Computed values

crystal, symmetry, system, method, result
KBaFeO3, Cmce, at 300 K, r²SCAN+U, frequency ω at which the normalized cumulative κL of 100 nm grains reaches 50% 63 cm-1; frequency ω at which the normalized cumulative κL of 100 nm grains reaches 90% 579 cm-1
KAlP4O12, C2/m, -, r²SCAN, heat capacity per unit mass at constant volume and 298 K 0.725 J g⁻¹ K⁻¹